Computed values

Calculations on a-Se49As24Sb22Ge5 with r²SCAN with HSE06's shift (remark: a learned potential made the glass; this method failed a lab check: Tauc gap, between like materials) yield a calculated Tauc band gap of 1.11 eV. With r²SCAN with HSE06's shift, we obtain for a-Ta2O5-Al2O3-TiO2 (molar ratio 60.2:25:14.8) (remark: a learned potential made the glass) a calculated Tauc band gap of 4.64 eV and a refractive index (633 nm) of 2.030. With r²SCAN with HSE06's shift, we obtain for a-Se57Sb20In17Si6 (remark: a learned potential made the glass; this method failed a lab check: Tauc gap, between like materials) a calculated Tauc band gap of 1.23 eV. Calculations on a-Al2O3-HfO2-SiO2 (molar ratio 29.9:39:31.2) with r²SCAN with HSE06's shift (remark: a learned potential made the glass) yield a calculated Tauc band gap of 6.03 eV and a refractive index (633 nm) of 1.768. Calculations on a-Si0.93Ba0.07O0.32N1.07 with r²SCAN with HSE06's shift (remark: a learned potential made the glass) yield a calculated Tauc band gap of 4.72 eV and a refractive index (633 nm) of 1.923. With r²SCAN with HSE06's shift, we obtain for a-Al2O3-HfO2-Ta2O5 (molar ratio 28.1:51.9:20) (remark: a learned potential made the glass) a calculated Tauc band gap of 5.04 eV and a refractive index (633 nm) of 1.969. Calculations on a-Al2O3-SiO2-TiO2 (molar ratio 38.9:41.7:19.4) with r²SCAN with HSE06's shift (remark: a learned potential made the glass) yield a calculated Tauc band gap of 4.29 eV and a refractive index (633 nm) of 1.701. Calculations on a-Sb38Ge30Te21Se11 with r²SCAN with HSE06's shift (remark: a learned potential made the glass; this method failed a lab check: Tauc gap, between like materials) yield a calculated Tauc band gap of 0.430 eV.